DFT results

- bare tungsten(110) versus amorphous SiO$_2$, OH coverage 4.1 nm⁻², initial uptake of tris(tert-butoxy)(hydroxy)silane with no inhibitor, at 10 Pa precursor: transition-state theory on optB88-vdW//r2SCAN+rVV10 (no better than guessing on published processes) (remark: r2SCAN+rVV10 missed its lab check on sticking probabilities; first steps on ideal surfaces, not a film's selectivity; one patch of a glass that a learned potential made; the slab has a lower form; this approach missed its lab check on selectivity) log10 of the uptake rate on W(110) over that on SiO2 (150 °C) 0.0